Calculations on Al8Sn (I4/mmm) with PET-MAD-S 1.6 (machine-learned potential) yield a bulk modulus K of 81 GPa.
Calculations on C6H6GaIO2 (P-1) with DFT-LDA (remark: doubtful: it includes the strain energy of another functional's geometry) yield an E_f of -0.36 eV atom⁻¹.
Calculations on Ag2O3 (Fdd2) ((100)-plane biaxial strain: +2%) with OFR2 yield a calculated energy band gap of 0.48 eV.
Calculations on Cs2HfCl4Br2 (C2/m) with rSCAN (remark: doubtful: it includes the strain energy of another functional's geometry) yield an E_f of -2.20 eV atom⁻¹.